First-principles data

A neutral La-site vacancy in tetragonal La2Zn5Al3 in P-4m2 (cell size N_atoms = 40) was studied in HISS, where its DOS near E_F (about ±0.4 eV) equals 0.351 states/eV per atom.
Within r2SCAN, a film, in (001) orientation, of KNaZnSe2 (roughly 8 angstroms thick, using the ordered phase's crystallographic axes) is found to have an ionization potential of 4.82 eV.
Within HSE06, a film, in (11-20) orientation, of FrZnBi (thickness ~9 Å, P replacing the outermost Bi atoms) is found to have an ionization potential of 3.53 eV.
orthorhombic Ta2W2MoSi10 in Fmm2 was studied in PBEsol, where its DOS near E_F (about ±0.4 eV) equals 0.222 states/eV per atom.
Within PBEsol, the (100) surface of Ru2O5 in C2/m (7.7 Å film) is found to have a theoretical E_gap of 0.00 eV.
Hf4Ti4NiPd3 in Pm was studied in r²SCAN+rVV10, where its DOS near E_F (about ±0.4 eV) equals 0.939 states/eV per atom and its energy of mixing ΔE_mix (reference states: HfTiNi and HfTiPd, both in space group Pnma) equals 2.808 meV atom⁻¹.
A film, in (111) orientation, of Mn3Rh (thickness ~8 Å, Fe replacing the outermost Mn atoms) was studied in PBEsol+DMFT, where its highest long-lived on-site d-electron moment in the paramagnetic (PM) phase equals 1.554 Bohr magnetons, its maximum instantaneous local moment of a d shell equals 2.526 Bohr magnetons and its mass enhancement m*/m equals 3.026.
A Bi-on-S substitution in triclinic Zr5S2Se8 in P-1 (1 of 4 replaced) was studied in MACE-MPA-0+D3(BJ) (machine-learned potential), where its substitutional energy equals 2.31 eV.
A Cd-on-Zn substitution (site 4 of 7) in monoclinic Zn7S4Se3 in Cm (1 of 14 replaced) was studied in PBEsol, where its theoretical largest gap near E_F equals 1.430 eV and its theoretical ε(lowest unoccupied) − ε(highest occupied) equals 1.430 eV.
Within r2SCAN, a neutral In vacancy in Sc2InGaN4 in Pmmm (32-atom cell, from the pure elements) is found to have a defect formation energy of 4.06 eV.
H substituting for O in Zn2SiO4 in I-42d (1 in 16) was studied in PBEsol, where its substitutional energy equals 5.59 eV.
orthorhombic PbCdSn2TeSe3 in Pmmm was studied in MS-PBEl, where its average volume per atom equals 28.0 Å³/atom.